DFT results

Formula & System & Functional & Remark & 2D polarization (in-plane) [pC/m] & Z_eff per metal atom over its polar displacement [e] \\
\hline
ML NbOBr₂ (structure type: NbOI₂) & at +4% strain along the halogen-bridged axis with the other axis held, relaxed from a polar start & HSE06 on r2SCAN+rVV10 geometries & not checked against measurements & 118 & 9.6 \\